DFT results

With r2SCAN, we obtain for MoMnP (No. 62) an energy given off on taking up solid S of 2.15 eV per S atom and a mass that the first step takes up as S of 17.6 %.
Calculations on CrB-type MoB with r2SCAN yield an energy given off on taking up solid S of 1.11 eV per S atom and a mass that the first step takes up as S of 30.0 %.
With r2SCAN, we obtain for HfCu₂P₂ (No. 164) an energy given off on taking up solid S of 1.22 eV per S atom and a mass that the first step takes up as S of 17.4 %.
With r2SCAN, we obtain for TaMnCo4 (F-43m) (remark: the crystal is unstable) an energy given off on taking up solid S of 1.81 eV per S atom.
Calculations on CuAuSn (No. 139) with r2SCAN (remark: the crystal is unstable) yield an energy given off on taking up solid S of 1.10 eV per S atom.
With PBEsol, we obtain for ZrCu₂P₂ (No. 164) (species: S, start: crystal) an energy given off on taking up solid S of 0.89 eV per S atom and a mass that the first step takes up as S of 11.4 %.
Calculations on A15 Mo₃Ge (No. 223) with r2SCAN yield an energy given off on taking up solid S of 1.38 eV per S atom and a mass that the first step takes up as S of 44.5 %.
With r2SCAN, we obtain for ScCu₂P₂ (No. 164) an energy given off on taking up solid S of 1.48 eV per S atom and a mass that the first step takes up as S of 20.6 %.
Calculations on HfCo₂Si₂ (No. 139) with r2SCAN yield an energy given off on taking up solid S of 1.94 eV per S atom and a mass that the first step takes up as S of 18.2 %.
Calculations on RhCu7 (Fm-3m) with r2SCAN yield an energy given off on taking up solid S of 1.20 eV per S atom and a mass that the first step takes up as S of 5.2 %.
With r2SCAN, we obtain for CeCuIn (No. 189) an energy given off on taking up solid S of 4.27 eV per S atom and a mass that the first step takes up as S of 3.2 %.
Calculations on SrCo2Ge2 (I4/mmm) with r2SCAN yield an energy given off on taking up solid S of 3.54 eV per S atom and a mass that the first step takes up as S of 9.1 %.